| formula | case | functional | remark | result |
|---|---|---|---|---|
| F-covered Si(111) | reaction H2(g) + F* → H* + HF(g) (exchange with a surface group; the two bonds swap partners) at a surface Si atom, 1.15 nm² cell | r2SCAN+rVV10 | - | d(H–Si) at the TS (bond formed) 1.69 Å; d(H–F) at the TS (bond formed) 1.22 Å; d(H–H) at the TS (bond cleaved) 0.97 Å; R(Si-F) in the transition-state geometry, bond broken 1.98 Å; lower limit of the transition-state imaginary frequency 1084 1/cm |
| otherwise clean Si(001)-2×1, with one P atom in the nearest like top site that isn't bonded to the site | reaction BH2* → BH* + H* (decomposition of an adsorbed fragment; the group's H moves to a surface Si atom that is three or more bonds from its site, and its B atom bonds to a surface Si atom that is two bonds from its site) at the two atoms of one dimer (Si-BH2 and Si-H), 2.36 nm² cell | r2SCAN+rVV10 | a bare dimer is flat rather than buckled in some state; its electronic state is in doubt; the surface rearranged as it relaxed | d(H–Si) at the TS (bond formed) 1.67 Å; d(B–Si) at the TS (bond formed) 3.68 Å; R(B-H) in the transition-state geometry, bond broken 1.88 Å; lower limit of the transition-state imaginary frequency 1036 1/cm |
| otherwise H-covered 4H-SiC(0001) | reaction CH3* → CH2* + H* (decomposition of an adsorbed fragment; the group's H moves to a surface Si atom that is two bonds from its site) at two neighbouring top atoms (Si-CH3 and bare Si), 0.98 nm² cell | r2SCAN+rVV10 | - | d(H–Si) at the TS (bond formed) 1.69 Å; R(C-H) in the transition-state geometry, bond broken 1.65 Å; lower limit of the transition-state imaginary frequency 1453 1/cm |